Calculated properties

hexagonal AuNi<sub>3</sub>In<sub>2</sub> (space group #187); DFT-PBEsol (remark: doubtful); DOS within ~0.2 eV of E<sub>F</sub>: 0.541 states/eV per atom
fluorite-type platinum dialuminide (space group #225); DFT-PBE; DOS within ~0.2 eV of E<sub>F</sub>: 0.398 states/eV per atom; mean Fermi speed: 9.858 10⁵ m/s; Voigt–Reuss–Hill shear modulus: 39.10 GPa; Hill-averaged Young's modulus: 106.6 GPa; c<sub>11</sub>: 172.8 GPa; c<sub>12</sub>: 108.6 GPa